r2SCAN predicts that Y3IrO7 (Cmcm, #63) has a total magnetic moment per atom of 0.18 μ_B/atom. TM predicts that the (0001) surface of MgMn2F6 (R-3) (20.3 Å film) has a total magnetic moment per atom of 1.11 μ_B/atom. r2SCAN gives the (10-10) Ti2CuAl3 surface (P63/mmc, #194) (4.4 Å film) a total magnetic moment per atom of 0.37 μ_B/atom. PBEsol+SOC gives MnCuGa (P-6m2, #187) a total magnetic moment per atom of 0.95 μ_B/atom. HSE06 gives the (11-20) surface of CsFeGaF6 (P312) (5.4 Å film) a total magnetic moment per atom of 0.44 μ_B/atom. PBEsol gives the (100) surface of ThCr2Si2-type TbFe2Ge2 (I4/mmm) (7.9 Å film) a total magnetic moment per atom of 1.74 μ_B/atom. r2SCAN gives the (11-20) MgSc2MnO6 surface (R-3, #148) (7.9 Å film) a total magnetic moment per atom of 0.30 μ_B/atom. HSE06+D3(BJ) predicts that a free-standing 2D crystal of PuBr3-type NdBr3 (2 layers) has a total magnetic moment per atom of 0.75 μ_B/atom. LDA gives a free-standing 2D crystal of GeTiSe3 (R-3, #148) (1 layer) a total magnetic moment per atom of 0.02 μ_B/atom. PBEsol gives the (110) K2OsBr6 surface (C2/m, #12) (5.9 Å film) a total magnetic moment per atom of 0.22 μ_B/atom. PBEsol predicts that the (10-10) D019 Fe3Ga surface (8.8 Å film) has a total magnetic moment per atom of 1.56 μ_B/atom. PBEsol+SOC gives Pd2Ni (I4/mmm, #139) a total magnetic moment per atom of 0.50 μ_B/atom. HSE06 gives a (11-20)-oriented film of Ir2CoAl (about 8 Å thick, with Ag for the outermost Al) a total magnetic moment per atom of 0.51 μ_B/atom. HSEsol gives the (001) SrAgCrTe3 surface (P21/m, #11) (9.4 Å film) a total magnetic moment per atom of 0.50 μ_B/atom. HSE06 gives a (110)-oriented film of IrCoCuAl (about 8 Å thick) a total magnetic moment per atom of 0.46 μ_B/atom. N12 gives the (001) surface of cotunnite-type MnF2 (Pnma) (10.3 Å film) (remark: not the ground state) a total magnetic moment per atom of 1.67 μ_B/atom. PBEsol gives the (10-10) Fe2Co3Ge surface (P-3m1, #164) (10.3 Å film) a total magnetic moment per atom of 1.61 μ_B/atom. r2SCAN predicts that Fe2CoNi3 (Cmmm, #65) has a total magnetic moment per atom of 1.64 μ_B/atom. r2SCAN predicts that EuCa2Pb4 (Immm, #71) has a total magnetic moment per atom of 1.00 μ_B/atom. r2SCAN gives the (001) EuCoO3 perovskite surface (10.5 Å film) a total magnetic moment per atom of 1.62 μ_B/atom. WC predicts that the (010) surface of CoIn2 (Fddd) (9.4 Å film) has a total magnetic moment per atom of 0.25 μ_B/atom. optPBE-vdW gives Y2CoNi3Si4 (P-4m2, #115) a total magnetic moment per atom of 0.05 μ_B/atom. PBEsol gives the (001) surface of Ir6CoGa5 (Immm) (19.1 Å film) a total magnetic moment per atom of 0.18 μ_B/atom. r2SCAN+D3(BJ)-ATM gives Cs2IrClBr5 (I4mm, #107) a total magnetic moment per atom of 0.11 μ_B/atom. PBEsol predicts that Rh2Ni2Cu3 (C2/m) has a total magnetic moment per atom of 0.34 μ_B/atom. r2SCAN+D3(BJ) gives a free-standing 2D crystal of NaOsOCl4 (C2/m, #12) (1 layer) (remark: doubtful) a total magnetic moment per atom of 0.07 μ_B/atom. r2SCAN gives the (110) surface of MoCo8 (I4/mmm) (15.8 Å film) a total magnetic moment per atom of 1.46 μ_B/atom. TASK predicts that the (001) perovskite ErMnO3 surface (5.2 Å film) has a total magnetic moment per atom of 1.40 μ_B/atom. PBEsol predicts that the (100) NpAsS surface (P4/nmm, #129) (5.7 Å film) has a total magnetic moment per atom of 1.11 μ_B/atom. PBEsol gives the (001) V4SbSe8 surface (F-43m, #216) (10.2 Å film) a total magnetic moment per atom of 0.31 μ_B/atom. HSE06 gives the (110) surface of Ti4VGa5 (P4/mmm) (3.9 Å film) a total magnetic moment per atom of 0.61 μ_B/atom. PBEsol gives MgFeRhPt (F-43m, #216) a total magnetic moment per atom of 1.04 μ_B/atom.